DFT results

* AgCuCdGeSe4 (space group I-4): r2SCAN r2SCAN-BTE κl ∥ a at 300 K 1.31 W/m-K, component of the lattice thermal conductivity tensor along b at 300 K (DFT-r2SCAN, BTE) 1.31 W/m-K, c-axis lattice thermal conductivity at 300 K from the Boltzmann transport equation with r2SCAN 1.14 W/m-K, mean free path above which phonons carry half of the heat at 300 K (Boltzmann transport, r²SCAN) 40.2 nm, average lattice thermal conductivity κL at 300 K without isotope scattering (Boltzmann transport equation, r2SCAN) 1.26 W/m-K, four-phonon contribution to the total scattering rate of heat-carrying phonons at 300 K (BTE, r2SCAN) 26.0 %
* zinc-blende gallium phosphide (space group #216): r2SCAN r2SCAN-BTE phonon thermal conductivity at 300 K, maximised over all directions 102.30 W/m-K
* CaHgSi2P4 (space group I-4): r²SCANh formation energy per atom -0.40 eV/atom
* Ba3CaSi2 (space group P21/m): optB86b-vdW D_calc 4.10 g/cm^3, energy relative to the most stable decomposition products 0 meV/atom, total DOS at the Fermi energy 0.02 per eV per atom